revPBE+D3(BJ) predicts that an isolated sheet of Zn2GeP2Cl2 (#5) (1 layer) (remark: doubtful) has a conduction band minimum below the vacuum level of 3.67 eV.